Computed values

| compound | symmetry | system | theory | computed band gap [eV] |
|---|---|---|---|---|
| NbReV₂Zr₂ | C2/m | under biaxial strain of +3% in the (010) plane | PBEsol | 0.0 |